| formula | case | functional | remark | result |
|---|---|---|---|---|
| isolated neutral Sc–Zr diatomic system | Sc → Zr (at rest), vs. E_lab, classical scattering on the repulsive part of V(r), lowest state found | scalar-relativistic r2SCAN | not checked against measurements | nuclear stopping cross-section εn at an incident energy of 149 eV 265 eV Å²; nuclear stopping cross-section εn at an incident energy of 448 eV 490 eV Å²; nuclear stopping cross-section εn at an incident energy of 1493 eV 859 eV Å²; nuclear stopping cross-section εn at an incident energy of 4478 eV 1250 eV Å² |
| isolated neutral Mn–Rb diatomic system | Rb → Mn (at rest), vs. E_lab, classical scattering on the repulsive part of V(r), lowest state found | scalar-relativistic r2SCAN | not checked against measurements | nuclear stopping cross-section εn at an incident energy of 256 eV 476 eV Å²; nuclear stopping cross-section εn at an incident energy of 767 eV 880 eV Å²; nuclear stopping cross-section εn at an incident energy of 2556 eV 1580 eV Å²; nuclear stopping cross-section εn at an incident energy of 7667 eV 2380 eV Å² |
| isolated neutral Co–Kr diatomic system | Co → Kr (at rest), vs. E_lab, classical scattering on the repulsive part of V(r), lowest state found | scalar-relativistic r2SCAN | not checked against measurements | nuclear stopping cross-section εn at an incident energy of 170 eV 310 eV Å²; nuclear stopping cross-section εn at an incident energy of 511 eV 584 eV Å²; nuclear stopping cross-section εn at an incident energy of 1703 eV 1080 eV Å²; nuclear stopping cross-section εn at an incident energy of 5110 eV 1640 eV Å² |
| an isolated pair of neutral Ni and Zn atoms | lowest electronic state found, classical scattering by the repulsive part of the potential, Ni striking Zn at rest, by laboratory energy | scalar-relativistic r2SCAN | not checked against measurements | nuclear stopping cross-section εn at an incident energy of 190 eV 329 eV Å²; nuclear stopping cross-section εn at an incident energy of 569 eV 619 eV Å²; nuclear stopping cross-section εn at an incident energy of 1898 eV 1080 eV Å²; nuclear stopping cross-section εn at an incident energy of 5693 eV 1670 eV Å² |
| isolated neutral Na–S diatomic system | S → Na (at rest), vs. E_lab, classical scattering on the repulsive part of V(r), lowest state found | scalar-relativistic r2SCAN | not checked against measurements | nuclear stopping cross-section εn at an incident energy of 239 eV 285 eV Å²; nuclear stopping cross-section εn at an incident energy of 718 eV 474 eV Å²; nuclear stopping cross-section εn at an incident energy of 2395 eV 724 eV Å²; nuclear stopping cross-section εn at an incident energy of 7184 eV 857 eV Å² |
| an isolated pair of neutral N and P atoms | lowest electronic state found, classical scattering by the repulsive part of the potential, N striking P at rest, by laboratory energy | scalar-relativistic r2SCAN | not checked against measurements | nuclear stopping cross-section εn at an incident energy of 145 eV 125 eV Å²; nuclear stopping cross-section εn at an incident energy of 436 eV 195 eV Å²; nuclear stopping cross-section εn at an incident energy of 1452 eV 267 eV Å²; nuclear stopping cross-section εn at an incident energy of 4357 eV 309 eV Å² |
| isolated neutral Rb–Cs diatomic system | Rb → Cs (at rest), vs. E_lab, classical scattering on the repulsive part of V(r), lowest state found | scalar-relativistic r2SCAN | not checked against measurements | nuclear stopping cross-section εn at an incident energy of 164 eV 487 eV Å²; nuclear stopping cross-section εn at an incident energy of 493 eV 853 eV Å²; nuclear stopping cross-section εn at an incident energy of 1643 eV 1480 eV Å²; nuclear stopping cross-section εn at an incident energy of 4929 eV 2340 eV Å² |
| isolated neutral Ne–Zr diatomic system | Ne → Zr (at rest), vs. E_lab, classical scattering on the repulsive part of V(r), lowest state found | scalar-relativistic r2SCAN | not checked against measurements | nuclear stopping cross-section εn at an incident energy of 122 eV 112 eV Å²; nuclear stopping cross-section εn at an incident energy of 366 eV 193 eV Å²; nuclear stopping cross-section εn at an incident energy of 1221 eV 325 eV Å²; nuclear stopping cross-section εn at an incident energy of 3664 eV 443 eV Å² |
| an isolated pair of neutral Li and Cs atoms | lowest electronic state found, classical scattering by the repulsive part of the potential, Cs striking Li at rest, by laboratory energy | scalar-relativistic r2SCAN | not checked against measurements | nuclear stopping cross-section εn at an incident energy of 2015 eV 488 eV Å²; nuclear stopping cross-section εn at an incident energy of 6045 eV 731 eV Å²; nuclear stopping cross-section εn at an incident energy of 20151 eV 1000 eV Å²; nuclear stopping cross-section εn at an incident energy of 60452 eV 1190 eV Å² |
| isolated neutral H–Cu diatomic system | H → Cu (at rest), vs. E_lab, classical scattering on the repulsive part of V(r), lowest state found | scalar-relativistic r2SCAN | not checked against measurements | nuclear stopping cross-section εn at an incident energy of 102 eV 2.23 eV Å²; nuclear stopping cross-section εn at an incident energy of 305 eV 3.19 eV Å²; nuclear stopping cross-section εn at an incident energy of 1016 eV 3.90 eV Å²; nuclear stopping cross-section εn at an incident energy of 3048 eV 3.55 eV Å² |
| an isolated pair of neutral Cr and W atoms | lowest electronic state found, classical scattering by the repulsive part of the potential, W striking Cr at rest, by laboratory energy | scalar-relativistic r2SCAN | not checked against measurements | nuclear stopping cross-section εn at an incident energy of 454 eV 592 eV Å²; nuclear stopping cross-section εn at an incident energy of 1361 eV 1190 eV Å²; nuclear stopping cross-section εn at an incident energy of 4536 eV 2350 eV Å²; nuclear stopping cross-section εn at an incident energy of 13607 eV 3860 eV Å² |
| isolated neutral P–Ar diatomic system | Ar → P (at rest), vs. E_lab, classical scattering on the repulsive part of V(r), lowest state found | scalar-relativistic r2SCAN | not checked against measurements | nuclear stopping cross-section εn at an incident energy of 229 eV 380 eV Å²; nuclear stopping cross-section εn at an incident energy of 687 eV 628 eV Å²; nuclear stopping cross-section εn at an incident energy of 2290 eV 897 eV Å²; nuclear stopping cross-section εn at an incident energy of 6869 eV 1150 eV Å² |
| an isolated pair of neutral Sr and Re atoms | lowest electronic state found, classical scattering by the repulsive part of the potential, Re striking Sr at rest, by laboratory energy | scalar-relativistic r2SCAN | not checked against measurements | nuclear stopping cross-section εn at an incident energy of 313 eV 675 eV Å²; nuclear stopping cross-section εn at an incident energy of 938 eV 1330 eV Å²; nuclear stopping cross-section εn at an incident energy of 3125 eV 2540 eV Å²; nuclear stopping cross-section εn at an incident energy of 9375 eV 4210 eV Å² |
| isolated neutral Ne–Pd diatomic system | Pd → Ne (at rest), vs. E_lab, classical scattering on the repulsive part of V(r), lowest state found | scalar-relativistic r2SCAN | not checked against measurements | nuclear stopping cross-section εn at an incident energy of 627 eV 536 eV Å²; nuclear stopping cross-section εn at an incident energy of 1882 eV 947 eV Å²; nuclear stopping cross-section εn at an incident energy of 6274 eV 1580 eV Å²; nuclear stopping cross-section εn at an incident energy of 18821 eV 2230 eV Å² |
| isolated neutral Ge–Ru diatomic system | Ru → Ge (at rest), vs. E_lab, classical scattering on the repulsive part of V(r), lowest state found | scalar-relativistic r2SCAN | not checked against measurements | nuclear stopping cross-section εn at an incident energy of 239 eV 501 eV Å²; nuclear stopping cross-section εn at an incident energy of 717 eV 957 eV Å²; nuclear stopping cross-section εn at an incident energy of 2392 eV 1730 eV Å²; nuclear stopping cross-section εn at an incident energy of 7175 eV 2800 eV Å² |
| isolated neutral Se–Cd diatomic system | Se → Cd (at rest), vs. E_lab, classical scattering on the repulsive part of V(r), lowest state found | scalar-relativistic r2SCAN | not checked against measurements | nuclear stopping cross-section εn at an incident energy of 170 eV 377 eV Å²; nuclear stopping cross-section εn at an incident energy of 511 eV 733 eV Å²; nuclear stopping cross-section εn at an incident energy of 1703 eV 1380 eV Å²; nuclear stopping cross-section εn at an incident energy of 5108 eV 2150 eV Å² |